Calculated properties

PET-OMAD-S (machine-learned potential) run on Ag2CuSn in Pmm2 finished: volume = 17 Å³/atom